Calculated properties

formula; symmetry; case; functional; remark; result
C6H8P2; P21/c, No. 14; -; LDA; -; calculated E_g 1.26 eV
AgNiTi4; P4/mmm, No. 123; -2% biaxial strain parallel to (110); PBEsol; -; average volume per atom 15.1 Å^3/atom
AlPt5; Cmmm, No. 65; -; HSE06; -; DOS within ~0.2 eV of E_F 0.566 states/eV per atom
UMo4C4; I4/m; -; PBEsol; without LO-TO splitting; highest-frequency Γ mode without LO–TO splitting 712 cm-1
Nb4Ta3Mo2; P-3m1; at 4 GPa; HSEsol+SOC; -; average volume per atom 16.6 Å^3/atom
SnMgCl6; P312, No. 149; -; PBEsol+D3; -; "Voigt–Reuss–Hill shear modulus 22.20 GPa; Young's modulus E in the Hill approximation 56.89 GPa; elastic stiffness constant C11 70.69 GPa; elastic stiffness constant C12 28.42 GPa; elastic stiffness constant C13 29.82 GPa"
Al2Ir2FeMnSc2; P-4m2, No. 115; -; rVV10; -; "DOS within ~0.2 eV of E_F 0.583 states/eV per atom; DOS spin polarization near E_F -48.18 %; Voigt–Reuss–Hill shear modulus 76.10 GPa; Young's modulus E in the Hill approximation 194.2 GPa; elastic stiffness constant C11 258.3 GPa; elastic stiffness constant C12 80.34 GPa"
Zr4C3P; R-3m, No. 166; -; TM; -; DOS within ~0.2 eV of E_F 0.166 states/eV per atom